Simulation summary

Q: What does r²SCAN+rVV10 with HSE06 band edges give for PtSi(100) on top of ScAlN2(100) [wurtzite (11-20)] (remark: this method failed a lab check: a barrier's change between two metals on one substrate)?
A: The φBn is 2.20 eV and the φBp is 2.01 eV.